crystal & space group & system & theory & remark & result \\
\hline
reaction Rh(acac)(cod)* → Rh(cod)* + acac* on Rh(211) precovered with 5.6 CH3 per nm² & - & 1.78 nm² cell, acac: acetylacetonate, cod: 1,5-cyclooctadiene & harmonic transition-state theory on RPBE//rev-vdW-DF2 & the barrier may be too high, as the path starts above the reactants' lowest state; DFT didn't follow the whole path; may be too fast, as any rise to the separated fragments isn't counted & log10 of the reaction probability per collision from the gas (300 °C, if the layer doesn't block it) -39.2 \\
aqueous cleavage of the Ge-Ge bond of GeH(GeH3)2-GeH3 (a cluster model of germanium) by F⁻ with NH4⁺ & - & direct mechanism with no adduct intermediate, 3 additional explicit waters, preformed etchant complex at 1 mol/L & ωB97M-V/SMD//B3LYP-D4 & this method missed its lab check; no saddle was found, so a constrained structure stands in for it & electronic energy of the first transition state relative to the separated reactants (Ge-F forms and Ge-Ge breaks) 93.5 kJ/mol \\
gaseous NiF(iPr-amd) & - & name: (N,N'-diisopropylacetamidinato)fluoronickel & ωB97M-V without VV10//ωB97X-D3(BJ) & - & dipole moment 5.65 D \\
amorphous indium-gallium oxide (1:5 In:Ga) & - & O atom (bonded to 1 In and 2 Ga; 3.07 Å from the defect) at an O vacancy with two H 4.2 and 7.2 Å away (charge +2; as one H on metal and a hydroxyl; the missing O was bonded to 3 Ga; the metals nearest to the vacant site are Ga at 1.9 Å, Ga at 2.2 Å, Ga at 2.3 Å, Ga at 3.0 Å and Ga at 3.0 Å) & LAK on r²SCAN geometries & such values missed their lab check; a learned potential made the glass & quadrupole coupling C_Q of ¹⁷O 5.12 MHz \\
corundum (Al2O3) & - & C-for-Al substitution next to a Mg-for-Al substitution, charge +2, spin 1, about C1 symmetry, nucleus: Mg with 6 O at 1.94 to 2.25 Å, part of the defect, 1.97 Å from the atom with the most spin & r²SCAN on HSE06 geometries & the isotropic part lacks core polarization & isotropic ²⁵Mg hyperfine coupling a 1.23 MHz; axial ²⁵Mg hyperfine coupling b (A∥ = a + 2b) -0.15 MHz \\
Ir_Si defect in the topmost plane of the Si-terminated (111) surface of NiSi2 & - & off-site relaxation of Ir & r²SCAN+rVV10 on rescaled rev-vdW-DF2 geometries & the same calculation in rev-vdW-DF2 missed its lab check on pure metals & substitution energy (Ir taken from solid Ir, Si returned to solid Si) 0.84 eV; segregation energy (from the like site 4.6 Å deep, negative if this site is favored) 0.76 eV \\
near-interfacial O_i defect in an a-HfO2/a-InGaZnO4 stack & - & 3.8 Å into a-HfO2 from interface 1, q = +2: 3 Hf neighbours, q = -2: 1 Ga + 2 Hf + 1 In neighbours & HISS & one site in one model; the defect moves or rebonds away from this site; not converged with the cell's size; the same calculation in HSE06 missed its lab check & effective correlation energy U (charge +1) -0.68 eV \\
cubic InP & F-43m, No. 216 & C-for-P substitution next to a Cd-for-In substitution, charge -1, spin 1/2, about C3v symmetry, nucleus: In with 4 P at 2.56 to 2.57 Å, 6.24 Å from the atom with the most spin, mean of 3 alike & HSE06 & rough, as it's sensitive to the k-mesh; the isotropic part lacks core polarization & principal ¹¹⁵In hyperfine value (smallest in size) 2.03 MHz; principal ¹¹⁵In hyperfine value (middle in size) 2.51 MHz; principal ¹¹⁵In hyperfine value (largest in size) 10.5 MHz \\